formula, space group, functional, total magnetic moment per atom [μB per atom]
rock-salt HfC, Fm-3m, r²SCAN, 0.00
Te2 W1, P21/m, r2SCAN+D4, 0.00
Tl2Pb3Se4, R-3m, r²SCAN, 0.00
Bi1 C2 Na1 O6, P-42m, r²SCAN, 0.00
Al2 Lu2 O7 Sr1, Cmcm, r2SCANh, 0.00
Al1 Li1 O4 Si1, I212121, r²SCAN, 0.00
Ba1 Co1 La1 Ni1 O6, R-3, r2SCAN+U, 0.10
Os1 Te2 Th2, P-3m1, GGA-PBE, 0.00
La1 O8 Rb3 V2, P-3m1, r²SCAN, 0.00
Ca2BN2F, Immm, r²SCAN, 0.00
Mn3RhPt4, Cmmm, r²SCAN, 0.56
Ba1 Mg1 S2, I-42d, HSEsol, 0.00
Ce1 Rb1 S2, R-3m, r²SCAN, 0.25
Ni1 Si1 Zr1, P-62m, r²SCAN, 0.00
Hf1 Lu2 O4 S1, Cmcm, r²SCAN, 0.00
PdF2, Pbcn, r²SCAN, 0.00